compound, system, method, remark, shortest ruthenium-ruthenium bond from adsorbate to surface [Å], nearest surface Ru distance from adsorbate C [Å], longest C–C bond in the adsorbed species [Å], longest Ru-C bond length in the adsorbate [Å]
Ru(CH2CHCHCH2)(PhEt) adsorbed on Ru(10-15) precovered with 1.2 PhEt per nm², "1.69 nm² cell, PhEt: ethylbenzene", rev-vdW-DF2, "an adsorbate's ring lies on the surface, and has nearly left its metal", 2.49, 2.14, 1.53, 2.27